Relaxed structures from a DFT study of Ge on Co's site in Co (Fm-3m)

They can include metastable forms and reference structures, such as a clean host or a free molecule. Learned potentials proposed many of the starting structures, and made any amorphous part.

A periodic cell (Co107Ge, net moment 180.2 μB), relaxed in RPBE:
108
Lattice="0 -10.6665 0 -10.6665 0 0 0 0 -10.6665" pbc="T T T"
Co -5.333 -8.889 -10.665
Co 0 -3.555 -10.665
Co -5.333 -10.665 -8.889
Co -7.11 -8.889 -8.889
Co -3.556 -8.889 -8.889
Ge 0 -8.889 -8.889
Co -8.856 -7.078 -8.889
Co -5.333 -7.112 -8.889
Co -1.811 -7.078 -8.889
Co -7.114 -5.336 -8.889
Co -3.552 -5.336 -8.889
Co 0 -5.333 -8.889
Co -8.89 -3.555 -8.889
Co -5.333 -3.555 -8.889
Co -1.776 -3.555 -8.889
Co -7.114 -1.775 -8.889
Co -3.552 -1.775 -8.889
Co 0 -1.778 -8.889
Co -8.856 -0.033 -8.889
Co -1.811 -0.033 -8.889
Co -8.856 -8.889 -7.078
Co -5.333 -8.889 -7.112
Co -1.811 -8.889 -7.078
Co -7.108 -7.107 -7.107
Co -3.558 -7.107 -7.107
Co 0 -7.078 -7.078
Co -8.884 -5.33 -7.107
Co -5.333 -5.33 -7.111
Co -1.782 -5.33 -7.107
Co -7.108 -3.555 -7.111
Co -3.559 -3.555 -7.111
Co 0 -3.555 -7.112
Co -8.884 -1.781 -7.107
Co -5.333 -1.781 -7.111
Co -1.782 -1.781 -7.107
Co -7.108 -0.004 -7.107
Co -3.558 -0.004 -7.107
Co 0 -0.033 -7.078
Co -7.114 -8.889 -5.336
Co -3.552 -8.889 -5.336
Co 0 -8.889 -5.333
Co -8.884 -7.107 -5.33
Co -5.333 -7.111 -5.33
Co -1.782 -7.107 -5.33
Co -7.109 -5.331 -5.331
Co -3.557 -5.331 -5.331
Co 0 -5.336 -5.336
Co -8.888 -3.555 -5.33
Co -5.333 -3.555 -5.335
Co -1.778 -3.555 -5.33
Co -7.109 -1.78 -5.331
Co -3.557 -1.78 -5.331
Co 0 -1.775 -5.336
Co -8.884 -0.004 -5.33
Co -5.333 0 -5.33
Co -1.782 -0.004 -5.33
Co 0 -10.665 -3.555
Co -8.89 -8.889 -3.555
Co -5.333 -8.889 -3.555
Co -1.776 -8.889 -3.555
Co -7.108 -7.111 -3.555
Co -3.559 -7.111 -3.555
Co 0 -7.112 -3.555
Co -8.888 -5.33 -3.555
Co -5.333 -5.335 -3.555
Co -1.778 -5.33 -3.555
Co -7.112 -3.555 -3.555
Co -3.554 -3.555 -3.555
Co 0 -3.555 -3.555
Co -8.888 -1.781 -3.555
Co -5.333 -1.776 -3.555
Co -1.778 -1.781 -3.555
Co -7.108 0 -3.555
Co -3.559 0 -3.555
Co -7.114 -8.889 -1.775
Co -3.552 -8.889 -1.775
Co 0 -8.889 -1.778
Co -8.884 -7.107 -1.781
Co -5.333 -7.111 -1.781
Co -1.782 -7.107 -1.781
Co -7.109 -5.331 -1.78
Co -3.557 -5.331 -1.78
Co 0 -5.336 -1.775
Co -8.888 -3.555 -1.781
Co -5.333 -3.555 -1.776
Co -1.778 -3.555 -1.781
Co -7.109 -1.78 -1.78
Co -3.557 -1.78 -1.78
Co 0 -1.775 -1.775
Co -8.884 -0.004 -1.781
Co -5.333 0 -1.781
Co -1.782 -0.004 -1.781
Co -8.856 -8.889 -0.033
Co -1.811 -8.889 -0.033
Co -7.108 -7.107 -0.004
Co -3.558 -7.107 -0.004
Co 0 -7.078 -0.033
Co -8.884 -5.33 -0.004
Co -5.333 -5.33 0
Co -1.782 -5.33 -0.004
Co -7.108 -3.555 0
Co -3.559 -3.555 0
Co -8.884 -1.781 -0.004
Co -5.333 -1.781 0
Co -1.782 -1.781 -0.004
Co -7.108 -0.004 -0.004
Co -3.558 -0.004 -0.004
Co 0 -0.033 -0.033

A periodic cell (Co107Ge, net moment 170.7 μB), relaxed in PBEsol:
108
Lattice="0 -10.3999 0 -10.3999 0 0 0 0 -10.3999" pbc="T T T"
Co -6.933 -8.667 -8.667
Co -3.467 -8.667 -8.667
Ge 0 -8.667 -8.667
Co -8.636 -6.903 -8.667
Co -5.2 -6.934 -8.667
Co -1.764 -6.903 -8.667
Co -6.936 -5.203 -8.667
Co -3.464 -5.203 -8.667
Co 0 -5.2 -8.667
Co -8.668 -3.467 -8.667
Co -5.2 -3.467 -8.667
Co -1.732 -3.467 -8.667
Co -6.936 -1.73 -8.667
Co -3.464 -1.73 -8.667
Co 0 -1.734 -8.667
Co -8.636 -0.03 -8.667
Co -5.2 0.001 -8.667
Co -1.764 -0.03 -8.667
Co -8.636 -8.667 -6.903
Co -5.2 -8.667 -6.934
Co -1.764 -8.667 -6.903
Co -6.931 -6.93 -6.93
Co -3.469 -6.93 -6.93
Co 0 -6.903 -6.903
Co -8.663 -5.197 -6.93
Co -5.2 -5.197 -6.933
Co -1.737 -5.197 -6.93
Co -6.931 -3.467 -6.933
Co -3.469 -3.467 -6.933
Co 0 -3.467 -6.934
Co -8.663 -1.736 -6.93
Co -5.2 -1.736 -6.933
Co -1.737 -1.736 -6.93
Co -6.931 -0.004 -6.93
Co -3.469 -0.004 -6.93
Co 0 -0.03 -6.903
Co -6.936 -8.667 -5.203
Co -3.464 -8.667 -5.203
Co 0 -8.667 -5.2
Co -8.663 -6.93 -5.197
Co -5.2 -6.933 -5.197
Co -1.737 -6.93 -5.197
Co -6.932 -5.198 -5.198
Co -3.468 -5.198 -5.198
Co 0 -5.203 -5.203
Co -8.667 -3.467 -5.197
Co -5.2 -3.467 -5.201
Co -1.733 -3.467 -5.197
Co -6.932 -1.735 -5.198
Co -3.468 -1.735 -5.198
Co 0 -1.73 -5.203
Co -8.663 -0.004 -5.197
Co -5.2 0 -5.197
Co -1.737 -0.004 -5.197
Co -8.668 -8.667 -3.467
Co -5.2 -8.667 -3.467
Co -1.732 -8.667 -3.467
Co -6.931 -6.933 -3.467
Co -3.469 -6.933 -3.467
Co 0 -6.934 -3.467
Co -8.667 -5.197 -3.467
Co -5.2 -5.201 -3.467
Co -1.733 -5.197 -3.467
Co -6.935 -3.467 -3.467
Co -3.465 -3.467 -3.467
Co 0 -3.467 -3.467
Co -8.667 -1.736 -3.467
Co -5.2 -1.732 -3.467
Co -1.733 -1.736 -3.467
Co -6.931 0 -3.467
Co -3.469 0 -3.467
Co 0 0.001 -3.467
Co -6.936 -8.667 -1.73
Co -3.464 -8.667 -1.73
Co 0 -8.667 -1.734
Co -8.663 -6.93 -1.736
Co -5.2 -6.933 -1.736
Co -1.737 -6.93 -1.736
Co -6.932 -5.198 -1.735
Co -3.468 -5.198 -1.735
Co 0 -5.203 -1.73
Co -8.667 -3.467 -1.736
Co -5.2 -3.467 -1.732
Co -1.733 -3.467 -1.736
Co -6.932 -1.735 -1.735
Co -3.468 -1.735 -1.735
Co 0 -1.73 -1.73
Co -8.663 -0.004 -1.736
Co -5.2 0 -1.736
Co -1.737 -0.004 -1.736
Co -8.636 -8.667 -0.03
Co -5.2 -8.667 0.001
Co -1.764 -8.667 -0.03
Co -6.931 -6.93 -0.004
Co -3.469 -6.93 -0.004
Co 0 -6.903 -0.03
Co -8.663 -5.197 -0.004
Co -5.2 -5.197 0
Co -1.737 -5.197 -0.004
Co -6.931 -3.467 0
Co -3.469 -3.467 0
Co 0 -3.467 0.001
Co -8.663 -1.736 -0.004
Co -5.2 -1.736 0
Co -1.737 -1.736 -0.004
Co -6.931 -0.004 -0.004
Co -3.469 -0.004 -0.004
Co 0 -0.03 -0.03
